Calculated properties

compound, theory, "r(Ge-Br), leaving ligand, reactant geometry [Å]", total Mayer-Wiberg bond order to the leaving ligand, relaxed bond stiffness (inverse compliance) of the bond being cleaved [N/m], q_Bader(leaving ligand) in the reactant [e], D_e (frozen fragment geometries) [kJ/mol]
gas-phase reaction GeH2Br2 → GeH2Br + Br, PBE0-D3(BJ), 2.291, 0.94, 214, -0.47, 352